CdNaSb [No. 62], under biaxial strain of -0.8% in the (001) plane by DFT (PBEsol) → energy relative to the unstrained cell 0.726 meV/atom, mean in-plane stress, positive in tension -0.416 GPa
ZnSe2O5 [Pbcn] by HSE06 hybrid DFT → calculated band gap 4.3 eV
C15 LaMg₂ [No. 227] by r2SCAN meta-GGA → energy of formation -0.2 eV per atom
O₆PbSrZr₂ [No. 25], uniaxially strained by -1.2% along [010] by MACE-MPA-0+D3(BJ) (machine-learned potential) → energy relative to the unstrained cell 1.299 meV/atom, uniaxial stress, positive in tension -2.319 GPa
N₃Sc₂Y [No. 164] by LDA (VWN)+SOC → calculated band gap 0.0 eV
Al5P3As2 [I-4m2] by PET-OMAD-S (machine-learned potential) → energy of formation -0.5 eV per atom
Ni₂PdSi₄Zr [No. 6], ε_biax = +4.5% in the (001) plane, all other strains zero by r2SCAN meta-GGA → calculated band gap 0.0 eV
B₂CoMn [No. 31], uniaxially strained by +0.8% along [100] by DFT (PBE) → density of states within about 0.2 eV of the Fermi level 0.502 states/eV per atom, spin polarisation near the Fermi level -47.96 %, largest spin moment on one atom 1.772 μB, energy relative to the unstrained cell 0.540 meV/atom, uniaxial stress, positive in tension 2.773 GPa